Calculated properties

| crystal | case | theory | remark | result |
|---|---|---|---|---|
| amorphous Al2O3 with a surface OH density of 7.2 nm⁻² | surface Al atom (bonded to 5 O; 3.2 Å below the surface's top heavy atom; one of 3 alike) | r2SCAN on r2SCAN+rVV10 geometries | one small patch, and a learned potential made the glass; the surface is metastable, as it has a lower form | ground-state q_Bader(Al) 2.49 e; QTAIM charge of Al in the presence of the core hole, including the hole's charge 2.94 e; initial-state Al 2p3/2 CLS range over like atoms (max − min) 0.17 eV |
| clean AlN(10-10) | surface Al atom (bonded to 3 N, and to O of the adsorbate; level with the adsorbate-free surface's top heavy atom) beside intact adsorbed HCOOH, at a coverage of 1.08/nm² | r2SCAN on r2SCAN+rVV10 geometries | at best metastable, as a reacted form is lower | ground-state q_Bader(Al) 2.42 e; QTAIM charge of Al in the presence of the core hole, including the hole's charge 2.74 e |